DFT results

| Crystal | Space group | Case | Method | Remark | Result |
|---|---|---|---|---|---|
| Rb2Pt3S4(110) | Fmmm | film 8.3 angstroms in thickness | DFT (r2SCAN) | - | average nearest-neighbor distance ⟨dNN⟩ 2.547 Å; distance between the top and bottom atomic planes of the slab 6.768 Å; minimum interatomic distance 2.259 Å |
| TiNbGe(001) | I4/mmm | film 14.2 angstroms in thickness | DFT (r2SCAN) | - | average nearest-neighbor distance ⟨dNN⟩ 2.653 Å; distance between the top and bottom atomic planes of the slab 11.63 Å; minimum interatomic distance 2.620 Å |
| SiSTe | P2_1/c | sheet, 2-layer | HSE06+D3 | - | average nearest-neighbor distance ⟨dNN⟩ 2.256 Å; vertical height h between the lowest and highest atoms 10.85 Å; average layer-to-layer distance 6.978 Å |
| ordered ScSe0.5S0.5(11-20) | P6_3/mmc | film 3.7 angstroms in thickness | DFT (r2SCAN) | - | average nearest-neighbor distance ⟨dNN⟩ 2.523 Å; distance between the top and bottom atomic planes of the slab 2.705 Å; minimum interatomic distance 2.486 Å |
| Hf4GaAsN2(11-20) | P-6m2 | film 6.6 angstroms in thickness | DFT (r2SCAN) | - | average nearest-neighbor distance ⟨dNN⟩ 2.272 Å; distance between the top and bottom atomic planes of the slab 5.817 Å; minimum interatomic distance 2.104 Å |
| FeCo3Ga2(101) | P4/mmm | film 8.1 angstroms in thickness | DFT (r2SCAN) | - | average nearest-neighbor distance ⟨dNN⟩ 2.436 Å; distance between the top and bottom atomic planes of the slab 7.122 Å; minimum interatomic distance 2.416 Å |
| BaIn3Bi2 | C2/m | (001) surface, 7.9 Å film | DFT (r2SCAN) | - | average nearest-neighbor distance ⟨dNN⟩ 3.151 Å; distance between the top and bottom atomic planes of the slab 5.998 Å; minimum interatomic distance 2.906 Å |
| AgCu2Al(001) | Pmmn | film 14.0 angstroms in thickness | DFT (r2SCAN) | - | average nearest-neighbor distance ⟨dNN⟩ 2.583 Å; distance between the top and bottom atomic planes of the slab 12.48 Å; minimum interatomic distance 2.514 Å |
| LaBi3(100) | I4/mmm | film 7.1 angstroms in thickness | DFT (r2SCAN) | - | average nearest-neighbor distance ⟨dNN⟩ 3.347 Å; distance between the top and bottom atomic planes of the slab 5.313 Å; minimum interatomic distance 3.175 Å |
| BaIrRhSi2(100) | I-4m2 | film 4.1 angstroms in thickness | DFT (r2SCAN) | - | average nearest-neighbor distance ⟨dNN⟩ 2.482 Å; distance between the top and bottom atomic planes of the slab 3.536 Å; minimum interatomic distance 2.240 Å |
| potassium chromite(11-20) | P6_3/mmc | film 7.6 angstroms in thickness | hybrid DFT (HSE06) | not the ground state | average nearest-neighbor distance ⟨dNN⟩ 2.086 Å; distance between the top and bottom atomic planes of the slab 7.655 Å; minimum interatomic distance 1.873 Å |
| Ti3Ir2Pd(101) | P4/mmm | film 11.1 angstroms in thickness | DFT (r2SCAN) | - | average nearest-neighbor distance ⟨dNN⟩ 2.590 Å; distance between the top and bottom atomic planes of the slab 9.887 Å; minimum interatomic distance 2.489 Å |
| La2AsSe | I41/amd | (001) surface, 12.1 Å film | DFT (r2SCAN) | - | average nearest-neighbor distance ⟨dNN⟩ 3.001 Å; distance between the top and bottom atomic planes of the slab 9.360 Å; minimum interatomic distance 2.917 Å |
| Sr2InSn(100) | P2_1/m | film 6.2 angstroms in thickness | DFT (r2SCAN) | - | average nearest-neighbor distance ⟨dNN⟩ 3.125 Å; distance between the top and bottom atomic planes of the slab 4.038 Å; minimum interatomic distance 2.923 Å |
| HgGa2Se2(010) | C2/m | film 9.3 angstroms in thickness | DFT-PBEsol | - | average nearest-neighbor distance ⟨dNN⟩ 2.537 Å; distance between the top and bottom atomic planes of the slab 7.843 Å; minimum interatomic distance 2.297 Å |
| La2YRhPd2Sn3(010) | Amm2 | film 19.6 angstroms in thickness | DFT (r2SCAN) | - | average nearest-neighbor distance ⟨dNN⟩ 2.856 Å; distance between the top and bottom atomic planes of the slab 18.27 Å; minimum interatomic distance 2.720 Å |
| MgGeO3 | P21/m | sheet, 1 layer | HSE06+D3 | - | average nearest-neighbor distance ⟨dNN⟩ 1.788 Å; vertical height h between the lowest and highest atoms 6.303 Å; lattice parameter a 2.978 Å; b-axis length 5.477 Å |
| Ti5WRu6(001) | Immm | film 19.4 angstroms in thickness | DFT (r2SCAN) | - | average nearest-neighbor distance ⟨dNN⟩ 2.607 Å; distance between the top and bottom atomic planes of the slab 17.64 Å; minimum interatomic distance 2.471 Å |
| Pd2Au3In2 | - | (100) film, about 9 Å thick, orientation given in the ordered crystal's axes, with tin in place of the outermost palladium | DFT-PBEsol | - | average nearest-neighbor distance ⟨dNN⟩ 2.789 Å; vertical height h between the lowest and highest atoms 8.526 Å; nearest-neighbor distance between a substituted site and the rest of the film 2.897 Å |
| V2W5 | - | (001) film, around 14 Å thick, {310} surface in the parent cubic setting, substitutional Ta on the outermost W sites | DFT-PBEsol | - | average nearest-neighbor distance ⟨dNN⟩ 2.642 Å; vertical height h between the lowest and highest atoms 12.62 Å; nearest-neighbor distance between a substituted site and the rest of the film 2.594 Å |
| TbNiSb2 | P4/nmm | (100) surface, 6.4 Å film | DFT-PBEsol | - | average nearest-neighbor distance ⟨dNN⟩ 2.743 Å; distance between the top and bottom atomic planes of the slab 4.585 Å; minimum interatomic distance 2.431 Å |
| Pt2NiCu5(11-20) | R3m | film 3.9 angstroms in thickness | DFT (r2SCAN) | - | average nearest-neighbor distance ⟨dNN⟩ 2.447 Å; distance between the top and bottom atomic planes of the slab 2.611 Å; minimum interatomic distance 2.259 Å |
| Ag3Sn | P63/mmc | (10-10) surface, 10.3 Å film | DFT (r2SCAN) | - | average nearest-neighbor distance ⟨dNN⟩ 2.880 Å; distance between the top and bottom atomic planes of the slab 8.750 Å; minimum interatomic distance 2.841 Å |
| MgZrNi2 | - | (010) film, about 10 Å thick, orientation given in the ordered crystal's axes, with cadmium in place of the outermost magnesium | DFT-PBEsol | - | average nearest-neighbor distance ⟨dNN⟩ 2.497 Å; vertical height h between the lowest and highest atoms 8.385 Å; nearest-neighbor distance between a substituted site and the rest of the film 2.612 Å |